DFT results

Crystal, Space group, Functional, Shear modulus (VRH average) [GPa], E_Hill [GPa], Poisson's ratio (Voigt–Reuss–Hill average), vL (polycrystal) [km s⁻¹], Transverse elastic wave velocity in the polycrystal [km s⁻¹], Debye temperature derived from elastic moduli [K]
Ag₇Cu, Cmmm, EAM (force field), 29.52, 81.23, 0.376, 3.792, 1.690, 223.3